DFT (LDA) run on ordered InAs0.5Sb0.5 [I-42d], (1 1 0) surface plane, 11.2 Å thick film finished: E_vac − E_VBM = 4.88 eV